crystal; symmetry; system; theory; atomic volume [Å³/atom]
orthorhombic Cd4 S3 Se1; Cmmm; -; SevenNet-0 (machine-learned potential); 21.6
orthorhombic Cr1 Ir5 Sc6; Immm; at 1.5 GPa; r2SCAN; 16.8